First-principles data

| formula | space group | system | theory | remark | ⁶⁹Ga isotropic hyperfine coupling [MHz] | axial hyperfine coupling constant b of ⁶⁹Ga (with A∥ = a + 2b) [MHz] |
|---|---|---|---|---|---|---|
| hexagonal gallium(III) nitride | - | point defect Co_{i}, charge +2, spin 3/2, about C3v symmetry, nucleus: Ga with 4 N at 1.90 to 2.02 Å and 1 Co at 2.58 Å, 2.58 Å from the atom with the most spin, mean of 3 alike | PBEsol on HSE06 geometries | the isotropic part lacks core polarization | -5.53 | 0.59 |
| beta-Ga2O3 | C2/m | Al on Ga's site next to interstitial O, charge -1, spin 1/2, on the Ga site with 6 O at a mean 2.00 Å, about C1 symmetry, nucleus: Ga with 6 O at 1.93 to 2.15 Å, 2.54 Å from the atom with the most spin | r2SCAN on HSE06 geometries | this charge is never the stable one; the isotropic part lacks core polarization; in a test radical the isotropic part was over 25% off the all-electron value | -28.7 | -0.81 |
| indium gallium zinc oxide (InGaZnO4) | P2/m, #10 | O_{i}-Hf_{In}, Ga and Zn ordered in rows, charge 0, spin 1/2, on the In site with 6 O at a mean 2.19 Å, about Cs symmetry, nucleus: Ga with 5 O at 1.87 to 2.16 Å, 4.45 Å from the atom with the most spin, mean of 2 alike | r2SCAN on HSE06 geometries | this charge is never the stable one; the isotropic part lacks core polarization; in a test radical the isotropic part was over 25% off the all-electron value | -1.76 | 0.23 |